| Formula | Symmetry | Case | Method | Result |
|---|---|---|---|---|
| CsK2TlCl4 (cesium potassium thallium chloride) | P2/m | +0.5% biaxial strain in the (010) plane | r2SCAN | largest K–ligand distance in the first coordination shell 3.241 angstrom; strain perpendicular to the (010) plane -0.450 % |
| K4AuCuAsP | Cm | at 2 GPa | HSE06 | largest K–ligand distance in the first coordination shell 4.050 angstrom; dilatation ΔV/V -7.056 % |